DFT results

Calculations on LiZrRhGe (F4̄3m) with r²SCAN yield a CBM effective mass of 4.24 m_0. With MACE-MPA-0 (machine-learned potential), we obtain for ordered Zr₀.₅Ti₂.₅O₄ (Cmmm) a ΔH_f of -2.87 eV/atom. Calculations on C₈H₁₀N₂ (P2₁/c) (pressure: 2 GPa) with r2SCAN+D3(BJ) yield a lattice parameter a of 6.257 angstrom, a length of lattice vector b of 6.468 angstrom, a c of 8.408 angstrom, a mass density of 1.446 g cm⁻³, an average nearest-neighbor distance of 1.103 angstrom and a minimum first-shell distance around C of 1.089 angstrom. With HSE06@PBE, we obtain for trigonal K₂GeF₆ a calculated direct band gap of 8.478 eV. With MS1, we obtain for Ca₃SrTa₂O₉ (P3̄m1) (remark: doubtful) a directionally averaged hole effective mass (harmonic mean) of 1.878 m_0. Calculations on Na₂LiGaF₆ (Fm3̄m) with GGA-PBEsol yield a volume per atom of 11.4 Å^3/atom. Calculations on VAu₂ (Cmcm) with r²SCAN yield a largest local magnetic moment (spin contribution) of 2.143 μ_B. Calculations on FePt₄Zn (P4/mmm) (-3% (001) biaxial strain) with LDA yield a mean density of states in a window of roughly ±0.2 eV centred on E_F of 0.669 states/eV per atom, a spin polarization ratio near the Fermi energy of -0.34 %, a largest local magnetic moment (spin contribution) of 2.731 μ_B, a m_L (most magnetic element) of 0.050 μ_B, a strain energy of 29.21 meV atom⁻¹ and a ⟨σ_∥⟩ (tension positive) of -12.01 GPa. With TASK, we obtain for ZrIrNiSn (R3m) (ε_[112̄0] = +2.4%, uniaxial) a mean density of states in a window of roughly ±0.2 eV centred on E_F of 0.708 states/eV per atom and a mean carrier speed at the Fermi energy of 3.348 10⁵ m/s. Calculations on ZrCo₂Sb (P6₃/mmc) with RPA@r2SCAN yield a ΔH_f of -0.40 eV/atom. With SG4, we obtain for Mg₂SbN₃ (C2/c) a calculated energy gap of 1.28 eV. With r²SCAN, we obtain for Fe₂Pt₃Pd₂ (C2/m) (parallel spins) a calculated energy gap of 0.00 eV. With r²SCAN, we obtain for Zr₂AuGa₃ (R3̄m) (+1.2% (112̄0) biaxial strain) a lattice parameter a of 5.333 angstrom, a c of 13.07 angstrom, a mass density of 9.204 g cm⁻³, an average nearest-neighbor distance of 2.790 angstrom, a minimum first-shell distance around Zr of 3.083 angstrom and a largest Zr–ligand distance in the first coordination shell of 3.301 angstrom. With TASK, we obtain for H₃Se₂ (P1) (pressure: 2 GPa) a directionally averaged hole effective mass (harmonic mean) of 1.133 m_0. With SevenNet-0 (machine-learned potential), we obtain for SrCaRh₂O₆ (C2/m) a volume per atom of 12.0 Å^3/atom. With PET-MAD-S 1.6 (machine-learned potential), we obtain for AgCu2Cl4 (P-42m) (at 4 GPa) a volume per atom of 20.6 Å^3/atom.